Computed values

According to DD-PBE0 on HSE06 geometries, B on Mg's site next to a vacancy of O in MgO (Fm-3m) (charge +2, spin 1/2, about Cs symmetry, nucleus: Mg with 5 O at 2.03 to 2.10 Å, with the most spin) (remark: the isotropic part lacks core polarization) has a ²⁵Mg isotropic hyperfine coupling constant of -18.1 MHz and an anisotropic ²⁵Mg hyperfine coupling constant b (A∥ = a + 2b) of -1.92 MHz.
According to r²SCAN, a Ga atom (bonded to 4 O at 1.85 to 1.93 Å) in a-In–Ga–Zn–O with cation ratio In:Ga:Zn = 1:4:1 (quenched sample no. 8, free of defects) (remark: such values missed their lab check; a learned potential made the glass) has a C_Q (e²qQ/h) of ⁷¹Ga of 13.9 MHz and an EFG asymmetry parameter η of 0.71.
According to B2GP-PLYP-D3(BJ)//ωB97X-D3(BJ), gaseous Fe(acac)3 (name: tris(acetylacetonato)iron) (remark: not checked against measurements) has a first vertical ionization energy of 8.18 eV, a vertical electron affinity of 1.53 eV and an E(neutral) − E(anion) at the anion's equilibrium geometry of 2.49 eV.
According to r2SCAN+rVV10, the etch step (*Si)2(*SiH)Si• + BCl3(g) → (*Si)2(*SiH)SiCl + BCl2(g) (the dangling bond taking Cl from BCl3) on H-terminated Si(100)-(2×1) (one H per dimer atom) (1.18 nm² slab model) (remark: its k-points omit Γ, so the gap may be too wide) has a slab HOMO energy vs. vacuum before the reaction step of -5.10 eV, an energy of the lowest unoccupied state of the initial slab, referenced to vacuum of -3.97 eV and a vacuum-referenced energy of the slab's highest occupied state after reaction and desorption of any volatile product of -5.46 eV.
According to r²SCAN, an H atom (of a hydroxyl; nearest O at 0.964 and 2.70 Å; its O has Ga at 1.98 Å (which has 6 O), In at 2.23 Å (7 O)) at interstitial H (charge -1; as a hydroxyl; nearest metals Ga at 2.6 Å, In at 2.7 Å, Ga at 2.8 Å, Ga at 3.1 Å and Ga at 3.2 Å) in a-InGaO (In:Ga = 1:5) (remark: such values missed their lab check, which had only other elements; a learned potential made the glass; metals trap two of the electrons, and in HSE06 such forms are almost never as stable as charge +1; includes a lasting rearrangement of the glass) has a C_Q(²H) of 0.309 MHz and an EFG asymmetry parameter η of 0.05.
At the r2SCAN+rVV10 level, a lone Au ad-atom on Al(100) shows an energy change when the adatom swaps with a surface atom of 0.252 eV.
At the r2SCAN+rVV10 level, the etch step HCl(g) → Cl (on 1 In) + H (on 1 P) (HCl splitting its H-Cl bond, starting over In and P) on clean InP(110) (1.47 nm² slab model) (remark: its k-points omit Γ, so the gap may be too wide) shows a calculated thin-slab bandgap (before the etch step, surface states included) of 1.86 eV and a calculated band gap of the thin slab with adsorbed products, including surface states of 1.84 eV.
At the HSE06 + one-dimensional multiphonon theory level, the point defect Au_Hf in ordered Hf0.5Zr0.5O2 (Pc) (total magnetization (μB): 0 for q = -3, 1 for q = -4) (remark: it has rearranged away from the named sites; one charge is never the lowest (negative U); the repulsion is overstated; such values missed their lab check badly, and real capture can be far faster) shows a direct multiphonon electron capture cross-section at 300 K, charge state -3 of 2.5e-23 cm², a direct multiphonon electron capture cross-section at 450 K, charge state -3 of 2.1e-21 cm², a nonradiative electron capture coefficient at 300 K, direct multiphonon emission, for a center initially in charge state -3 of 2.1e-16 cm³/s and an apparent activation energy for thermally activated electron capture, from σn(T) near 300 K, capture at charge -3 of 0.33 eV.
According to ωB97M-V//ωB97X-D3(BJ), the oxidative addition CuCl(g) + GeH4(g) → CuH(GeH3)Cl(g) has an Eckart tunneling coefficient at the highest-lying TS of the triplet channel at 100 °C of 2.1, an Eckart tunneling coefficient at the highest-lying TS of the triplet channel at 200 °C of 1.6, an Eckart tunneling coefficient at the highest-lying TS of the triplet channel at 300 °C of 1.3 and an Eckart tunneling coefficient at the highest-lying TS of the triplet channel at 400 °C of 1.2.
According to LC-ωPBE-D3(BJ)/SMD//B3LYP-D4, the aqueous cleavage of the Ge-Si bond of GeH2(SiH3)-SiH3 (a cluster model of SiGe) by OH⁻ (1 further explicit water, etchant at 1 mol/L, direct path with no adduct) (remark: this method missed its lab check; with so few waters the barrier may be far off; ωB97M-V's barriers for Ge and SiGe are far above those from measured etch rates) has a maximum Gibbs energy rise from the reactants or any minimum to a later transition state at 25 °C of 105.6 kJ/mol and a common logarithm of the transition-state theory (TST) rate per bond per second in 1 molar etchant at 25 °C of -5.7.
According to r²SCAN, the (C_O + S_O) complex in monoclinic HfO2 (lowest-energy structure taken separately for each charge) (remark: not checked against measurements) has a P_min (q = -2, EF at VBM), lowest principal value of the elastic dipole tensor Pij (P > 0 for expansion) of 7.6 eV, a second-largest principal value of the elastic dipole tensor Pij at q = -2 with the Fermi level at the valence band edge (positive sign for expansion) of 19.3 eV and a P1 in the -2 charge state for EF = Ev (elastic dipole principal values ordered P1 ≥ P2 ≥ P3, positive for dilatation of the crystal) of 30.3 eV.
At the PBEsol on r2SCAN geometries level, the point defect La_Ti in TiSi (Pnma) (rich limits from the elemental reference phases or the onset of spontaneous vacancy formation, neglecting secondary compound phases) (remark: not checked against measurements) shows a solution energy of La under Ti-rich conditions, relative to bulk La of 3.18 eV and a solution energy of La under Si-rich conditions, relative to bulk La of 1.47 eV.
According to r2SCAN-D4//ωB97X-D3(BJ), the reactant complex of the gas-phase abstraction Nb((CH3)3CN)(N(CH3)2)3 + OH → Nb((CH3)3CN)(CH3NCH2)(N(CH3)2)2 + H2O (S = 1/2) (remark: not checked against measurements) has a H_rel (298 K, separated reactants as zero) of -223.2 kJ/mol.
According to ωB97M-V with measured sublimation enthalpies and rev-vdW-DF2's formation energy of the solid, the reaction Ni(iPr-dad)2(g) + 1/2 Si2Cl6(g) + 3/2 H2(g) → NiSi(s) + 2 CH3C(CH2)NH2(g) + 2 CH2CNH(g) + 3 C2H4(g) + 3 HCl(g) (iPr-dad: 1,4-diisopropyl-1,4-diazabutadiene) (remark: this method missed its lab check) has a reaction enthalpy ΔH at T = 298 K of 6.40 eV.
According to HSE06 + one-dimensional multiphonon theory, the (Si_C + V_C) complex in 4H-SiC (kk configuration on C sites, total magnetic moment 1 μ_B for q = -1 and 0 μ_B for q = -2) (remark: the same atoms are lower as another defect; it has rearranged away from the named sites; the carrier changes its orbital on the way; one vibration describes it poorly; such values missed their lab check badly, and real capture can be far faster) has a direct multiphonon electron capture cross-section at 300 K, charge state -1 of 1.4e-20 cm², a direct multiphonon electron capture cross-section at 450 K, charge state -1 of 6e-19 cm², a nonradiative electron capture coefficient at 300 K, direct multiphonon emission, for a center initially in charge state -1 of 2.7e-13 cm³/s and an apparent activation energy for thermally activated electron capture, from σn(T) near 300 K, capture at charge -1 of 0.29 eV.
At the r2SCAN-D4//ωB97X-D3(BJ) level, the product complex of the gas-phase ligand exchange Co(Me-amd)2 + Zn(C2H5)2 → Co(Me-amd)(C2H5) + Zn(Me-amd)(C2H5) (quartet; Me-amd: N,N'-dimethylacetamidinate) (remark: not checked against measurements) shows a H_rel (298 K, separated reactants as zero) of -93.7 kJ/mol.